| Formula | Symmetry | experiment | Method | Result |
|---|---|---|---|---|
| aluminum niobate (AlNbO4) | Cmc2_1, no. 36 | - | DFT (r2SCAN) | calculated density 4.32 g/cm³; decomposition energy (negative if stable) 41 meV per atom; cohesive energy (E_coh) 6.61 eV/atom |
| carbon subsulfide (C3S2) | Cmce, no. 64 | - | rev-vdW-DF2 | calculated density 1.60 g/cm³; decomposition energy (negative if stable) 645 meV per atom |
| intermetallic La3Ir2PtZn3 | P-62m, no. 189 | - | DFT (r2SCAN) | calculated density 10.44 g/cm³; decomposition energy (negative if stable) 10 meV per atom; cohesive energy (E_coh) 4.78 eV/atom; D(EF) 0.53 per eV per atom |
| cesium nickel antimonide (Cs2NiSb2) | P3_121, no. 152 | - | DFT (r2SCAN) | calculated density 3.92 g/cm³; decomposition energy (negative if stable) 191 meV per atom; cohesive energy (E_coh) 2.52 eV/atom |
| Tl2Ba3Se4 | P-3m1 | - | r2SCAN+rVV10 | calculated density 6.08 g/cm³; cohesive energy (E_coh) 4.20 eV/atom |
| europium beryllium nitride (EuBe2N2) | I4/mcm, no. 140 | - | DFT (r2SCAN) | calculated density 5.76 g/cm³; decomposition energy (negative if stable) -85 meV per atom; cohesive energy (E_coh) 5.12 eV/atom; D(EF) 0.09 per eV per atom |
| S2 Se1 Zr1 | P2_1/m, no. 11 | - | r2SCAN+rVV10 | calculated density 4.49 g/cm³; decomposition energy (negative if stable) -4 meV per atom; cohesive energy (E_coh) 5.10 eV/atom |
| magnesium selenite (MgSeO3) | Pnma, no. 62 | - | DFT (r2SCAN) | calculated density 4.42 g/cm³; cohesive energy (E_coh) 4.31 eV/atom |
| thallium chromium oxide (TlCrO2) | P2_1/m, no. 11 | - | r2SCAN+rVV10 | calculated density 7.61 g/cm³; cohesive energy (E_coh) 4.78 eV/atom |
| cerium vanadium boride (CeVB4) | P6/mmm, no. 191 | - | DFT (r2SCAN) | calculated density 6.59 g/cm³; decomposition energy (negative if stable) 61 meV per atom; cohesive energy (E_coh) 6.23 eV/atom; D(EF) 0.41 per eV per atom |
| SrZn2OS2 | Pmn21 | - | DFT-PBE | calculated density 4.11 g/cm³; decomposition energy (negative if stable) -24 meV per atom; cohesive energy (E_coh) 3.67 eV/atom |
| As1 O6 Sb1 Tl2 | P-31c, no. 163 | - | r2SCAN+rVV10 | calculated density 7.11 g/cm³; decomposition energy (negative if stable) 14 meV per atom; cohesive energy (E_coh) 4.11 eV/atom |
| barium tantalum selenide (BaTaSe3) | P6_3/mmc, no. 194 | - | DFT-PBE | calculated density 6.88 g/cm³; decomposition energy (negative if stable) 23 meV per atom; cohesive energy (E_coh) 4.88 eV/atom; D(EF) 0.315 per eV per atom |
| cesium iron titanium oxide (CsFeTiO4) | C2, no. 5 | - | r2SCAN+U | calculated density 3.72 g/cm³; decomposition energy (negative if stable) 10 meV per atom |
| lithium vanadium chloride (LiVCl3) | P-3m1, no. 164 | - | DFT-PBE | calculated density 1.72 g/cm³; decomposition energy (negative if stable) 349 meV per atom; cohesive energy (E_coh) 3.39 eV/atom |
| cesium metaphosphate (CsPO3) | Cmc2_1, no. 36 | - | DFT-PBE | calculated density 3.36 g/cm³; decomposition energy (negative if stable) -142 meV per atom; cohesive energy (E_coh) 4.96 eV/atom |
| 2H-YCuO2 | P6_3/mmc, no. 194 | - | DFT (r2SCAN) | calculated density 5.00 g/cm³; decomposition energy (negative if stable) 17 meV per atom; cohesive energy (E_coh) 6.02 eV/atom |
| iron copper beryllium silicide (Fe4Cu2Be9Si3) | C2, no. 5 | - | DFT (r2SCAN) | calculated density 5.08 g/cm³; decomposition energy (negative if stable) 121 meV per atom; cohesive energy (E_coh) 4.25 eV/atom; D(EF) 0.00 per eV per atom |
| dolomite-type barium titanium borate | - | - | r2SCAN+rVV10 | calculated density 4.24 g/cm³; decomposition energy (negative if stable) 7 meV per atom; cohesive energy (E_coh) 6.78 eV/atom |
| sodium bismuthate (NaBiO3) | Pnma, no. 62 | NaBiO3 (R-3): density = 6.5 g/cm³ (given as relative density) | DFT (r2SCAN) | calculated density 7.20 g/cm³; decomposition energy (negative if stable) 33 meV per atom; cohesive energy (E_coh) 3.62 eV/atom |
| NaRhSe2 | P-3m1 | - | DFT-PBEsol | calculated density 5.85 g/cm³ |
| Mo2C | P-3m1 | density = 9.06 g/cm³ (Mo2C type, hexagonal, x-ray); Mo2C (β, hexagonal, P63/mmc): cohesive energy = 7.18 eV per atom (atomization energy from thermochemical data at 298 K) | DFT-PBE | calculated density 8.97 g/cm³; decomposition energy (negative if stable) 68 meV per atom; cohesive energy (E_coh) 6.90 eV/atom; D(EF) 0.48 per eV per atom |
| α-vanadyl sulfate | - | density = 3.36 g/cm³ (α, powder, X-ray density) | r2SCAN+rVV10 | calculated density 3.52 g/cm³; cohesive energy (E_coh) 5.14 eV/atom |
| zinc iron oxide (ZnFeO2) | Pna2_1, no. 33 | - | PBE+U | calculated density 5.03 g/cm³ |